DFT results

HoRhIrSi2 (P4/nmm) was studied in r²SCAN, where its mean atomic volume equals 16.2 A^3/atom.

Within r²SCAN, Si: the Si(001) surface with 1 P and 2 H added, and 2 Si removed, structure 5aed02 is found to have a ΔE vs. initial structure of -0.56 eV.

tetragonal YC2 was studied in PBE, where its total magnetic moment per atom equals 0.00 Bohr magnetons per atom.

Within r2SCAN+rVV10, alpha-UO3 (P-3m1) is found to have a total magnetic moment per atom of 0.00 Bohr magnetons per atom.